beta-silicon nitride was studied in r²SCAN, where its Si RMS displacement per axis at 0 K equals 0.038 Å and its N RMS displacement per axis at 0 K equals 0.048 Å.
Within r²SCAN, As1 Be1 P1 Si1 (I2₁2₁2₁, no. 24) is found to have a static relative permittivity of 10.2.
ZnBeSe2 (Pmn21) (at 300 K) was studied in r²SCAN, where its median mean free path of heat carriers equals 160 nm, its median velocity of the phonons responsible for heat conduction equals 2.5 km s⁻¹ and its thermal-conductivity-weighted median phonon lifetime equals 56 ps.
Within r²SCAN, hexagonal delafossite copper scandium oxide is found to have a maximum phonon frequency of 747 cm-1, a highest LO phonon frequency at Γ of 747 cm-1, a mean vibrational frequency of 335 cm-1, a θD (from mean phonon frequency) of 642 K, a maximum phonon gap of 48 cm-1 and a zero-point energy of 62.3 meV/atom.
Within r²SCAN, RbHfF5 (Cmce) is found to have an average phonon frequency of the Rb atoms of 72 cm-1, an average phonon frequency of the Hf atoms of 175 cm-1 and an average phonon frequency of the F atoms of 308 cm-1.
Within r²SCAN, La1 O6 Sb1 Sr2 (R3̄, no. 148) (at 300 K) is found to have a 50% thermal conductivity accumulation frequency at 100 nm grain size of 96 cm-1 and a 90% thermal conductivity accumulation frequency at 100 nm grain size of 369 cm-1.
Within HSE06 + SOC, conduction electrons in Ba3 Bi2 O8 (R3̄m, no. 166) is found to have a Seebeck coefficient at room temperature and a carrier concentration of 1e+18 cm⁻³ of -372 μV/K, a Seebeck coefficient at room temperature and a carrier concentration of 1e+19 cm⁻³ of -185 μV/K and a Seebeck coefficient at room temperature and a carrier concentration of 1e+20 cm⁻³ of -56 μV/K.
Dy4 Ga12 Ni1 (Im3̄m, no. 229) was studied in r²SCAN, where its temperature coefficient of resistivity at room temperature equals 0.35 % per K, its ρ(77 K) equals 4.5 μΩ-cm, its 8 nm wire resistivity at room temperature along the best of three axes equals 59 μΩ-cm, its current-weighted carrier mean free path ℓ (300 K) equals 12 nm, its τ_Drude (300 K) equals 16 fs and its electron thermal conductivity ke at room temperature (WF law) equals 28 W m⁻¹ K⁻¹.